crystal	case	theory	remark	result
amorphous Si3N4 with surface densities of 4.3 NH2 and 4.3 NH per nm²	bis(ethylcyclopentadienyl)ruthenium adsorbed on a full inhibitor layer of acetic acid (bound by AcOH + NH2* → C2H3O2* + NH3; 4.3 per nm²), 1.16 nm² surface unit cell	transition-state theory on rev-vdW-DF2//r2SCAN+rVV10	not checked against measurements; one patch of a glass that a learned potential made; the slab has a lower form; with estimated vibrations	Arrhenius activation energy Ea,des for desorption of the intact molecule, T = 250 °C 0.56 eV; log10(k_des/s⁻¹) for molecular desorption at 150 °C 11.5; log10(k_des/s⁻¹) for molecular desorption at 250 °C 12.8
clean (110) facet of W	MoOCl4 adsorbed on a full inhibitor layer of (dimethylamino)trimethylsilane (bound by SiMe3(NMe2) → SiC5H14N* + ½ H2; 2.0 per nm²), 1.48 nm² surface unit cell	transition-state theory on r2SCAN+rVV10	not checked against measurements; the inhibitors move aside, over an unknown barrier; with estimated vibrations	Arrhenius activation energy Ea,des for desorption of the intact molecule, T = 400 °C 4.61 eV; log10 of the frequency factor for molecular desorption in s⁻¹ at 400 °C 18.0; log10(k_des/s⁻¹) for molecular desorption at 250 °C -26.4; log10(k_des/s⁻¹) for molecular desorption at 400 °C -16.5; log10(k_des/s⁻¹) for molecular desorption at 550 °C -10.3
amorphous Ta2O5 with 4.7 OH per nm²	H2O adsorbed on a full inhibitor layer of bis(dimethylamino)dimethylsilane (bound by SiMe2(NMe2)2 + H* → SiC4H12N* + C2H7N; 3.1 per nm²), 1.27 nm² cell	transition-state theory on optB88-vdW//r2SCAN+rVV10	r2SCAN+rVV10 missed its lab check on layers' densities and losses; one patch of a glass that a learned potential made; the slab has a lower form	Arrhenius activation energy Ea,des for desorption of the intact molecule, T = 250 °C 0.53 eV; log10(k_des/s⁻¹) for molecular desorption at 150 °C 9.8; log10(k_des/s⁻¹) for molecular desorption at 250 °C 11.1; log10(k_des/s⁻¹) for molecular desorption at 350 °C 11.9; log10(k_des/s⁻¹) for molecular desorption at 450 °C 12.4
amorphous SiO2 with 4.1 OH/nm²	HfCl4 adsorbed on a full inhibitor layer of trimethoxy(phenyl)silane (bound by SiPh(OMe)3 + H* → SiC8H11O2* + CH4O; 2.1 per nm²), less one molecule per cell,, 1.45 nm² surface unit cell	transition-state theory on HSE06-D3(BJ)//r2SCAN+rVV10	not checked against measurements; one patch of a glass that a learned potential made; the reference layer relaxed to a lower form; the slab has a lower form; with estimated vibrations	Arrhenius activation energy Ea,des for desorption of the intact molecule, T = 250 °C 1.49 eV; log10(k_des/s⁻¹) for molecular desorption at 150 °C -0.2; log10(k_des/s⁻¹) for molecular desorption at 250 °C 3.2; log10(k_des/s⁻¹) for molecular desorption at 350 °C 5.5
amorphous Al2O3 with 7.2 OH/nm²	trimethylgallium adsorbed on a full inhibitor layer of aniline (bound by aniline + OH* → C6H6N* + H2O; 4.5 per nm²), less one molecule per cell,, 1.11 nm² surface unit cell	transition-state theory on optB88-vdW//r2SCAN+rVV10	not checked against measurements; one patch of a glass that a learned potential made; the slab has a lower form; with estimated vibrations	Arrhenius activation energy Ea,des for desorption of the intact molecule, T = 250 °C 0.91 eV; log10(k_des/s⁻¹) for molecular desorption at 150 °C 5.3; log10(k_des/s⁻¹) for molecular desorption at 250 °C 7.4; log10(k_des/s⁻¹) for molecular desorption at 350 °C 8.7
clean (110) facet of Mo	MoOCl4 adsorbed on a full inhibitor layer of pyridine (bound by pyridine → C5H4N* + ½ H2; 4.6 per nm²), 1.54 nm² surface unit cell	transition-state theory on optB88-vdW//r2SCAN+rVV10	not checked against measurements; each molecule is taken to wait as the bound ion; the adsorbed precursor is ionized, so this holds only at about one per cell; with estimated vibrations	Arrhenius activation energy Ea,des for desorption of the intact molecule, T = 400 °C 2.53 eV; log10(k_des/s⁻¹) for molecular desorption at 250 °C -7.9; log10(k_des/s⁻¹) for molecular desorption at 400 °C -2.4; log10(k_des/s⁻¹) for molecular desorption at 550 °C 1.0
amorphous HfO2 with 6.7 OH/nm²	MoCl5 adsorbed on a full inhibitor layer of acetylacetone (enol) (bound by Hacac + OH* → C5H7O2* + H2O; 3.3 per nm²), less one molecule per cell,, 1.19 nm² surface unit cell	transition-state theory on optB88-vdW//r2SCAN+rVV10	not checked against measurements; one patch of a glass that a learned potential made; with estimated vibrations	Arrhenius activation energy Ea,des for desorption of the intact molecule, T = 400 °C 0.83 eV; log10(k_des/s⁻¹) for molecular desorption at 250 °C 8.6; log10(k_des/s⁻¹) for molecular desorption at 400 °C 10.4; log10(k_des/s⁻¹) for molecular desorption at 550 °C 11.5
amorphous TiO2 with 4.1 OH/nm²	MoCl5 adsorbed on a full inhibitor layer of acetylacetone (enol) (bound by Hacac + OH* → C5H7O2* + H2O; 2.0 per nm²), less one molecule per cell,, 1.46 nm² surface unit cell	transition-state theory on rev-vdW-DF2//r2SCAN+rVV10	not checked against measurements; one patch of a glass that a learned potential made; with estimated vibrations	Arrhenius activation energy Ea,des for desorption of the intact molecule, T = 400 °C 0.97 eV; log10(k_des/s⁻¹) for molecular desorption at 250 °C 7.9; log10(k_des/s⁻¹) for molecular desorption at 400 °C 10.0; log10(k_des/s⁻¹) for molecular desorption at 550 °C 11.3